{"compound": "Cs2Te4O9", "space_group": "I-42d", "method": "r²SCAN", "electron band mass [m_0]": 1.10}
{"compound": "C₆H₄N₃NaO₃S", "space_group": "P2₁/c, no. 14", "method": "r2SCAN+rVV10", "electron band mass [m_0]": 6.20}
{"compound": "Cd2VCl6", "space_group": "R-3", "method": "r2SCAN+U+rVV10", "electron band mass [m_0]": 0.49}
{"compound": "Ca₃ZnON₂", "space_group": "P4/mmm, no. 123", "method": "r²SCAN", "electron band mass [m_0]": 1.10}
{"compound": "MgGaAs", "space_group": "C2, no. 5", "method": "r²SCAN", "electron band mass [m_0]": 0.32}
{"compound": "CuGeF6", "space_group": "P-1", "method": "r²SCAN", "electron band mass [m_0]": 26.00}
{"compound": "phenacite (beryllium orthosilicate)", "method": "r²SCAN", "electron band mass [m_0]": 0.52}
{"compound": "SrPr₂Sc₂O₇", "space_group": "I4/mmm, no. 139", "method": "r²SCAN", "electron band mass [m_0]": 0.68}
{"compound": "SrCuScS₃", "space_group": "P2₁/m, no. 11", "method": "r²SCAN", "electron band mass [m_0]": 0.64}
{"compound": "Pu₂Ti₂O₇", "space_group": "C2/m, no. 12", "method": "r²SCAN", "electron band mass [m_0]": 6.60}
{"compound": "LaCu₃S₃", "space_group": "R3̄, no. 148", "method": "r²SCAN", "electron band mass [m_0]": 0.88}
{"compound": "LiIn₅Cl₆", "space_group": "C2/m, no. 12", "method": "r2SCAN+rVV10", "electron band mass [m_0]": 0.41}
{"compound": "Mg₄P₂O", "space_group": "I4/mmm, no. 139", "method": "r²SCAN", "electron band mass [m_0]": 0.34}
{"compound": "Ag₇VF₁₂", "space_group": "R3̄, no. 148", "method": "r²SCAN", "electron band mass [m_0]": 14.00}
{"compound": "Ba₆AmCl₂F₁₂", "space_group": "P6̄, no. 174", "method": "r²SCAN", "electron band mass [m_0]": 0.62}
{"compound": "NaHSO4·H2O", "space_group": "Cc", "method": "r²SCAN", "electron band mass [m_0]": 0.55}
{"compound": "BaLaCuS₃", "space_group": "Pnma, no. 62", "method": "r2SCAN+rVV10", "electron band mass [m_0]": 0.69}
{"compound": "CaIn₂SnO₆", "space_group": "R3, no. 146", "method": "r²SCAN", "electron band mass [m_0]": 0.27}
{"compound": "SnI2", "space_group": "C2/m", "method": "r2SCAN+rVV10", "electron band mass [m_0]": 0.42}
{"compound": "Na2Cu7O2(SeO3)4Cl4", "space_group": "P-1", "method": "r²SCAN", "electron band mass [m_0]": 43.00}
{"compound": "Ba₂YWO₆", "space_group": "C2/m, no. 12", "method": "r2SCAN+U", "electron band mass [m_0]": 0.79}
{"compound": "KAl₉O₁₄", "space_group": "P2₁/c, no. 14", "method": "r²SCAN", "electron band mass [m_0]": 0.44}
{"compound": "SrScS2F", "space_group": "P4/mmm", "method": "r²SCAN", "electron band mass [m_0]": 0.41}
{"compound": "Na2HfWO6", "space_group": "R-3", "method": "r²SCAN", "electron band mass [m_0]": 0.60}